## Cl₈InTa in P2, #3, +1.5% equibiaxial strain in (010), other strain components zero
PBE+D3(BJ) results
strain-induced change in total energy: 0.417 meV per atom
⟨σ_∥⟩ (tension positive): 0.331 GPa

## TiNi15Al4 in P4/mmm, +1.5% biaxial strain in the (110) plane, other dimensions held
DFT (PBEsol) results
strain-induced change in total energy: 6.931 meV per atom
⟨σ_∥⟩ (tension positive): 6.705 GPa

## Co2ZrSi2 in I4/mmm, +3% biaxial strain in the (001) plane, other dimensions held
PET-OMAD-S (machine-learned potential) results
strain-induced change in total energy: 28.92 meV per atom
⟨σ_∥⟩ (tension positive): 11.01 GPa

## ordered MgSn₀.₅Si₀.₅O₃ in R3, #146, [0001] axis strained uniaxially by -3%
DFT (PBEsol) results
strain-induced change in total energy: 7.034 meV per atom
σ (uniaxial, tension positive): -7.177 GPa

## spinel N₄Si₃, +1.5% equibiaxial strain in (001), other strain components zero
DFT (PBEsol) results
strain-induced change in total energy: 8.199 meV per atom
⟨σ_∥⟩ (tension positive): 10.17 GPa

## MgO in R3̄m, #166, +1.5% equibiaxial strain in (0001), other strain components zero
DFT (PBEsol) results
strain-induced change in total energy: 4.934 meV per atom
⟨σ_∥⟩ (tension positive): 5.828 GPa

## AlN₃Ti₄ in P6₃/mmc, #194, (0001) plane strained biaxially by -2%
GFN1-xTB (tight binding) results
strain-induced change in total energy: 9.842 meV per atom
⟨σ_∥⟩ (tension positive): -8.031 GPa

## tetragonal O₃SrZr in I4/mcm, #140, [001] axis strained uniaxially by +1.6%
DFT (PBE) results
strain-induced change in total energy: 2.920 meV per atom
σ (uniaxial, tension positive): 4.193 GPa

## SiO2 in P6222, -3% biaxial strain in the (0001) plane
PBE+D3(BJ) results
strain-induced change in total energy: 9.342 meV per atom
⟨σ_∥⟩ (tension positive): -3.621 GPa

## double perovskite La₂LiO₆Ta, (001) plane strained biaxially by +2%
PET-MAD-S 1.6 (machine-learned potential) results
strain-induced change in total energy: 4.883 meV per atom
⟨σ_∥⟩ (tension positive): 2.880 GPa

## Al₃AsP₂ in P3m1, #156, (0001) plane strained biaxially by -0.8%
MACE-MPA-0 (machine-learned potential) results
strain-induced change in total energy: 1.612 meV per atom
⟨σ_∥⟩ (tension positive): -1.514 GPa

## ordered W₀.₅Mo₀.₅O₃ in Amm2, #38, (001) plane strained biaxially by +2%
revPBE results
strain-induced change in total energy: 9.411 meV per atom
⟨σ_∥⟩ (tension positive): 5.035 GPa

## ordered In₀.₅Al₁.₅O₃ in R3, #146, (0001) plane strained biaxially by +1.2%
MACE-MPA-0 (machine-learned potential) results
strain-induced change in total energy: 4.102 meV per atom
⟨σ_∥⟩ (tension positive): 5.468 GPa

## FeLa₂O₆Sc in R3̄, #148, [0001] axis strained uniaxially by +3%
PET-OMat-S (machine-learned potential) results
strain-induced change in total energy: 6.870 meV per atom
σ (uniaxial, tension positive): 5.480 GPa

## Sb, nanosheet, in-plane strain: +1%, biaxial
MS2 results
strain-induced change in total energy: 2.142 meV per atom
average in-plane stress (tensile positive): 0.660 N/m

## rutile-type CaBr2 in P42/mnm, +2% uniaxial strain along [110], other dimensions held
MACE-MPA-0 (machine-learned potential) results
strain-induced change in total energy: 1.970 meV per atom
σ (uniaxial, tension positive): 0.882 GPa

## HfPtSi in Pnma, #62, (001) plane strained biaxially by +1%
PET-OMat-S+D3(BJ) (machine-learned potential) results
strain-induced change in total energy: 3.596 meV per atom
⟨σ_∥⟩ (tension positive): 3.580 GPa

## As₃In₇P₄ in Cm, #8, (001) plane strained biaxially by +2.4%
DFT (PBEsol) results
strain-induced change in total energy: 10.43 meV per atom
⟨σ_∥⟩ (tension positive): 2.763 GPa

## WTi3O8 in C2/m, +2.25% biaxial strain in the (010) plane, other dimensions held
CHGNet 0.3.0 (machine-learned potential) results
strain-induced change in total energy: 11.01 meV per atom
⟨σ_∥⟩ (tension positive): 6.747 GPa

## Pd3Sn in Pmmn, -0.8% biaxial strain in the (100) plane
PET-OMat-S (machine-learned potential) results
strain-induced change in total energy: 1.555 meV per atom
⟨σ_∥⟩ (tension positive): -1.954 GPa

## hexagonal SeZn, +2.4% equibiaxial strain in (101̄0), other strain components zero
Stillinger-Weber (force field) results
strain-induced change in total energy: 12.02 meV per atom
⟨σ_∥⟩ (tension positive): 3.543 GPa

## rutile O₂Ti, (001) plane strained biaxially by +2.25%
MACE-MPA-0 (machine-learned potential) results
strain-induced change in total energy: 10.44 meV per atom
⟨σ_∥⟩ (tension positive): 6.665 GPa

## WMoS3Se in P3m1, -3% uniaxial strain along [0001]
PBE+D3(BJ) results
strain-induced change in total energy: 4.315 meV per atom
σ (uniaxial, tension positive): -2.599 GPa

## CuLaOS in P4/nmm, #129, [110] axis strained uniaxially by +3%
WC results
strain-induced change in total energy: 5.399 meV per atom
σ (uniaxial, tension positive): 3.491 GPa

## ordered Hf₀.₅Zr₀.₅Cl₄ in P2, #3, (001) plane strained biaxially by +3%
rev-vdW-DF2 results
strain-induced change in total energy: 4.878 meV per atom
⟨σ_∥⟩ (tension positive): 0.867 GPa

## PbO, sheet, +1.5% uniaxial strain in its plane, at right angles to a shortest lattice vector
DFT (PBE) results
strain-induced change in total energy: -0.005 meV per atom
in-plane uniaxial stress (+ tensile, − compressive): -0.004 N/m

## monoclinic O₂Zr in P2₁/c, #14, +3% equibiaxial strain in (001), other strain components zero
rigid-ion Morse (force field) results
strain-induced change in total energy: 40.58 meV per atom
⟨σ_∥⟩ (tension positive): 17.15 GPa

## AlInS₃ in P6₃/mmc, #194, +1% uniaxial deformation along [112̄0], cell otherwise fixed
DFT-LDA results
strain-induced change in total energy: 0.774 meV per atom
σ (uniaxial, tension positive): 1.230 GPa

## ordered CdSe₀.₂₅S₀.₂₅Te₀.₅ in Pm, #6, (001) plane strained biaxially by +2.4%
Stillinger-Weber (force field) results
strain-induced change in total energy: 9.608 meV per atom
⟨σ_∥⟩ (tension positive): 2.105 GPa

## AlO₄Ta in C2/m, #12, [010] axis strained uniaxially by -1.5%
PET-MAD-S 1.6 (machine-learned potential) results
strain-induced change in total energy: 2.495 meV per atom
σ (uniaxial, tension positive): -4.572 GPa

## Ti3PtSi4 in Pm, -4.5% uniaxial strain along [001]
MACE-MPA-0 (machine-learned potential) results
strain-induced change in total energy: 6.512 meV per atom
σ (uniaxial, tension positive): -3.276 GPa

## ordered Mg₀.₅Cd₀.₅PbO₂ in Pm, #6, [001], [010] shear strain component = +3.6%
MACE-MPA-0+D3(BJ) (machine-learned potential) results
strain-induced change in total energy: 0.333 meV per atom
σ_shear: 0.159 GPa